Computed values

Within PBEsol+D3, a neutral vacancy on the Al sublattice (V_Al) (site 2 of 2) in indium gallium aluminum nitride InGa3Al2N6 [No. 8] (36 atoms per supercell) is found to have a net spin moment of the cell of 2.989 μB and a largest spin moment on one atom of 0.240 μB.

Within rev-vdW-DF2, MoSeTe [No. 164] is found to have a volume of 23 Å³/atom.

The (100) surface of Ge2Si [No. 119] (H-terminated 6.0 Å slab) was studied in vdW-DF2, where its electron affinity equals 3.5 eV.

The (010) surface of Ti2Al2CN [No. 44] (4.2 Å thin film) was studied in PET-MAD-S 1.6 (machine-learned potential), where its surface energy equals 1.5 J/m2.

Within DFT (PBE), the (100) surface of titanium palladium silicide TiPdSi2 [No. 31] (5.9 Å thin film) is found to have a work function of 4.6 eV.

the titanium niobium oxide TiNbO4 [No. 119] was studied in DFT (PBE), where its lattice constant a equals 3.926 Å, its lattice constant c equals 9.778 Å, its density equals 4.513 g/cm³, its mean distance to the nearest neighbour equals 2.006 Å and its shortest distance between two atoms equals 2.005 Å.

Within DFT (PBEsol), a neutral vacancy on the Al sublattice (V_Al) in ordered Ga1.5Al0.5O3 [No. 146] (40-atom cell, chemical potentials of the pure elements) is found to have a formation energy of 12.3 eV.

Within SevenNet-0 (machine-learned potential), the (100) surface of PdNiGeSi [Pmn21] (3.4 Å film) is found to have a surface energy of 0.9 J/m2.

The (110) surface of Ti3Mo4 [C2/m] (4.2 Å film) was studied in DFT (PBE), where its surface energy equals 2.5 J/m2.

Within r²SCAN+rVV10, a neutral vacancy on the N sublattice (V_N) (site 8 of 8) in ZrGe2Si3N8 [No. 6] (42 atoms per supercell) is found to have a largest spin moment on one atom of 0.211 μB.

calcium hydride fluoride (CaHF) [No. 216] was studied in DFT (PBEsol), where its formation energy equals -2.2 eV/atom.

Within PET-OMat-S (machine-learned potential), a neutral Se-on-Mn antisite defect (Se_Mn) in ordered MnS0.5Se0.5 [No. 166] (28-atom cell, chemical potentials of the pure elements) is found to have a formation energy of 1.5 eV.

The (100) surface of cadmium tin oxide CdSn2O3 [No. 12] (9.1 Å thin film) was studied in r2SCAN meta-GGA, where its surface energy equals 0.6 J/m2.

ordered Zr0.5Ti0.5Si2 [No. 6] was studied in DFT (PBE), where its density of states within about 0.4 eV of the Fermi level equals 0.281 states/eV per atom.

Ge2BiSb3Te8 [No. 6] was studied in DFT-LDA (remark: doubtful: the gap is so narrow that the bands may be inverted), where its mean electron effective mass equals 0.12 m_e.

Within DFT (PBE), Sn3SiO8 [Cmmm] is found to have a lattice constant a of 6.595 Å, a lattice constant b of 6.614 Å and a lattice constant c of 6.214 Å.